{"compound": "strontium indium phosphide (SrIn2P2)", "space_group": "#194", "system": "+3% uniaxial deformation along [0001]", "method": "PBEsol", "electron effective mass m* [m_0]": 0.06}
{"compound": "ordered Ti0.5Zr0.5O2", "space_group": "#166", "system": "at p = 9 GPa", "method": "LAK", "electron effective mass m* [m_0]": 1.07}
{"compound": "Al2GeSiO7", "space_group": "Cm", "method": "r²SCAN", "electron effective mass m* [m_0]": 0.45}
{"compound": "GaAl2PAs2", "space_group": "#44", "system": "using the InAl2PAs2 cell parameters", "method": "LDA", "electron effective mass m* [m_0]": 0.09}
{"compound": "ordered In0.75Ga0.25Se0.75S0.25", "space_group": "#156", "method": "PBE+D2", "electron effective mass m* [m_0]": 0.09}
{"compound": "rutile MgF2", "space_group": "P42/mnm", "method": "PW91", "electron effective mass m* [m_0]": 0.52}
{"compound": "elpasolite Cs2LiYCl6", "space_group": "#225", "system": "+1% uniaxial deformation along [110]", "method": "r²SCAN", "electron effective mass m* [m_0]": 1.42}
{"compound": "InSbOF5", "space_group": "C2/m", "method": "PW91", "electron effective mass m* [m_0]": 0.39}
{"compound": "ordered Ga0.8Al0.2P0.2As0.8", "space_group": "#8", "system": "(001) in-plane biaxial strain of +2.25%, no out-of-plane cell relaxation", "method": "PBE", "electron effective mass m* [m_0]": 0.05}
{"compound": "Ni2GeO4", "space_group": "Fd-3m", "system": "+0.8% biaxial strain in the (001) plane", "method": "PBEsol", "remark": "doubtful", "electron effective mass m* [m_0]": 0.71}
{"compound": "ordered InGa0.5Al0.5O3", "space_group": "#146", "system": "+3% [0001] uniaxial strain, lateral dimensions fixed", "method": "PBE", "electron effective mass m* [m_0]": 0.20}
{"compound": "In2GeSiO7", "space_group": "#8", "system": "under biaxial strain of -2.25% in the (001) plane", "method": "LDA", "electron effective mass m* [m_0]": 0.30}
{"compound": "niobium rhenium sulfide (NbReS4)", "system": "2D sheet, +2.4% in-plane biaxial strain", "method": "PBEsol", "remark": "doubtful", "electron effective mass m* [m_0]": 0.88}
{"compound": "ordered Ge0.25Si0.75O2", "space_group": "#10", "system": "-2.4% uniaxial deformation along [100]", "method": "PBEsol", "electron effective mass m* [m_0]": 0.47}
{"compound": "ordered GaSe0.75S0.25", "space_group": "#156", "method": "r²SCAN+D3(BJ)", "electron effective mass m* [m_0]": 0.23}
{"compound": "ordered Mg0.25Cd0.5Zn0.25Te", "space_group": "#82", "method": "PBEsol", "electron effective mass m* [m_0]": 0.09}
{"compound": "GaS", "space_group": "R3m", "system": "+1.2% uniaxial strain along [0001]", "method": "PBEsol+D3(BJ)", "electron effective mass m* [m_0]": 0.40}
{"compound": "Sn3S5Se", "space_group": "#156", "method": "LDA", "electron effective mass m* [m_0]": 0.34}
{"compound": "MnBi2Se2Te2", "system": "sheet", "method": "WC", "electron effective mass m* [m_0]": 0.72}
{"compound": "SiS2", "space_group": "#5", "method": "PBEsol", "electron effective mass m* [m_0]": 0.59}
{"compound": "ordered In0.25Ga0.25Al0.5N", "space_group": "#6", "system": "(001) in-plane biaxial strain of +2%, no out-of-plane cell relaxation", "method": "WC", "electron effective mass m* [m_0]": 0.18}
{"compound": "ordered In0.4Ga0.2Al0.4Sb", "space_group": "#8", "system": "under biaxial strain of -3% in the (001) plane", "method": "PBEsol", "electron effective mass m* [m_0]": 0.14}
{"compound": "B2PN", "space_group": "#115", "method": "PBEsol", "remark": "doubtful: the gap is so narrow that the bands may be inverted", "electron effective mass m* [m_0]": 0.23}
{"compound": "Mo2S3Se", "space_group": "P3m1", "system": "+3.6% uniaxial strain along [1-100], other dimensions held", "method": "GFN1-xTB (tight binding)", "remark": "doubtful: it relaxed to a cell whose proportions differ from the given one's by over 8%", "electron effective mass m* [m_0]": 0.80}